Computed values

TiW2NbO8 in Pmmm | GGA-PBE | lowest zone-centre optic mode frequency (negative when imaginary): 32.39 cm^-1
TiSi in Cmmm, -1% equibiaxial strain in (010) | MACE-MPA-0 (machine-learned potential) | lowest zone-centre optic mode frequency (negative when imaginary): 138.8 cm^-1
w-BN, +2% equibiaxial strain in (10-10) | LAK | lowest zone-centre optic mode frequency (negative when imaginary): 486.5 cm^-1
ordered Mg0.5Cd0.5S in R-3m | GGA-PBE | lowest zone-centre optic mode frequency (negative when imaginary): 106.5 cm^-1
O3-NaCoO2 in R-3m, uniaxially strained by +2% along [1-100] | GGA-PBEsol | lowest zone-centre optic mode frequency (negative when imaginary): 194.6 cm^-1
Fe2PtPd5 in P4/mmm | PET-OMat-S (machine-learned potential) | lowest zone-centre optic mode frequency (negative when imaginary): 95.88 cm^-1
Nb3Mn3Al2 in R3m | PET-OMat-S (machine-learned potential) | lowest zone-centre optic mode frequency (negative when imaginary): 116.9 cm^-1
Pb2ZrSnO6 in I4mm | MACE-MPA-0 (machine-learned potential) | lowest zone-centre optic mode frequency (negative when imaginary): -82.08 cm^-1
Li4PdCdPb2 in R3m | PET-OMAD-S (machine-learned potential) | lowest zone-centre optic mode frequency (negative when imaginary): 35.64 cm^-1
GeSi7 in Cmm2, at 4.5 GPa | GFN1-xTB (tight binding) | lowest zone-centre optic mode frequency (negative when imaginary): 79.10 cm^-1
CuAlSe2 in R-3m | PBE+D3(BJ) | lowest zone-centre optic mode frequency (negative when imaginary): 69.49 cm^-1 | average electronic part of the relative permittivity: 7.838 | mean long-wavelength refractive index: 2.800 [measured: CuAlSe2 (chalcopyrite, I-42d): electronic permittivity 6.3 (from refractive index squared), refractive index 2.6]
SrAl2HfO6 in R32 | SevenNet-0 (machine-learned potential) | lowest zone-centre optic mode frequency (negative when imaginary): -234.0 cm^-1